r2SCAN meta-GGA gives a Zn-for-Ga substitution (Zn_Ga) (site 3 of 5) in Ga5Al2P3Sb4 (Cm) (1-in-15 replacement) a lattice parameter a of 7.143 Å, a b of 4.124 Å, a c of 23.90 Å, a doped-site bond distance d_avg, averaged over the 4 nearest neighbours of 2.567 Å and a change in average atomic volume of -0.508 %. r2SCAN meta-GGA predicts that a P-for-Se substitution (P_Se) (site 1 of 3) in ordered Sc2S0.5Se2.5 (C2/m) (1-in-15 replacement) has a lattice parameter a of 16.60 Å, a b of 3.812 Å, a c of 7.690 Å, a doped-site bond distance d_avg, averaged over the 4 nearest neighbours of 2.627 Å and a change in average atomic volume of -0.752 %. rVV10 gives zirconium dichloride (Fmm2) a lattice parameter a of 3.433 Å, a b of 13.05 Å, a c of 5.924 Å, a density ρ of 4.057 g/cm^3, a nearest-neighbor distance averaged over all atoms of 2.630 Å and an average distance from Zr to its 6 nearest neighbors of 2.631 Å. r2SCAN meta-GGA predicts that In6SnP4As2Sb (C2) (two dopants in close proximity) has a lattice parameter a of 6.101 Å, a b of 42.40 Å, a c of 6.125 Å and a shortest Sn···Sn pair distance d_min of 4.242 Å. r2SCAN meta-GGA predicts that an O-for-Cl substitution (O_Cl) in K2SCl6 (Fm-3m) (1-in-24 replacement) has a lattice parameter a of 9.694 Å, an average nearest-neighbor distance at the doped site of 1.445 Å and a change in average atomic volume of -1.145 %. r2SCAN meta-GGA predicts that Li substituting for Mg in BaMgAl3 (I-4m2) (1 in 9) has a lattice parameter a of 4.619 Å, a c of 11.80 Å, a doped-site bond distance d_avg, averaged over the 4 nearest neighbours of 2.767 Å and a change in average atomic volume of -0.217 %. r2SCAN meta-GGA predicts that a Ta-for-Al substitution (Ta_Al) in calcium titanate-type magnesium aluminate (1-in-12 replacement) has a lattice parameter a of 2.821 Å, a b of 9.231 Å, a c of 9.457 Å, a doped-site bond distance d_avg, averaged over the 6 nearest neighbours of 2.095 Å and a change in average atomic volume of 3.253 %. r2SCAN meta-GGA gives an Al-for-Ga substitution (Al_Ga) in Ti4GaN2 (Cmcm) (1-in-6 replacement) a lattice parameter a of 3.110 Å, a b of 10.35 Å, a c of 10.77 Å, a doped-site bond distance d_avg, averaged over the 6 nearest neighbours of 2.604 Å and a change in average atomic volume of 0.218 %. r2SCAN meta-GGA predicts that an In-for-Zr substitution (In_Zr) (15-fold site) in Mn5Si3-type Zr5Si3 (P63/mcm) (1-in-20 replacement) has a lattice parameter a of 7.983 Å, a c of 5.595 Å, a doped-site bond distance d_avg, averaged over the 15 nearest neighbours of 3.277 Å and a change in average atomic volume of 0.005 %. GGA-PBEsol gives BaTiSe3 (P3m1) a lattice parameter a of 4.523 Å, a c of 7.402 Å, a density ρ of 5.345 g/cm^3, a nearest-neighbor distance averaged over all atoms of 2.696 Å and a minimum interatomic distance of 2.405 Å. r2SCAN meta-GGA predicts that a Ni-for-Pd substitution (Ni_Pd) (site 3 of 3) in Sr2Pd4Sn3As (P-4m2) (1-in-16 replacement) has a lattice parameter a of 4.645 Å, a c of 10.41 Å, a doped-site bond distance d_avg, averaged over the 5 nearest neighbours of 2.514 Å and a change in average atomic volume of -0.863 %. GGA-PBEsol gives Zr2AuHg (Fmmm) a lattice parameter a of 6.099 Å, a b of 6.138 Å, a c of 8.404 Å, a density ρ of 12.24 g/cm^3, a nearest-neighbor distance averaged over all atoms of 3.016 Å and an average distance from Hg to its 12 nearest neighbors of 3.030 Å. r2SCAN meta-GGA predicts that Ba2Zn2GeSi (P-6m2) has a lattice parameter a of 4.390 Å, a c of 9.794 Å, a density ρ of 5.141 g/cm^3, a nearest-neighbor distance averaged over all atoms of 2.861 Å and an average distance from Si to its 3 nearest neighbors of 2.535 Å. rVV10 gives P substituting for S (next to 2 Hf and 1 Zr) in HfZr2S3Te3 (P1) (1 in 12) a lattice parameter a of 3.804 Å, a b of 6.518 Å, a c of 10.16 Å, a doped-site bond distance d_avg, averaged over the 3 nearest neighbours of 2.544 Å and a change in average atomic volume of -0.193 %. r2SCAN meta-GGA gives Li4SrBi2 (R-3m) a lattice parameter a of 4.811 Å and a c of 25.78 Å. r2SCAN meta-GGA predicts that barium pyrovanadate (C2/m) has a lattice parameter a of 8.005 Å, a b of 10.13 Å, a c of 5.052 Å and a β (conventional cell) of 99.84 deg.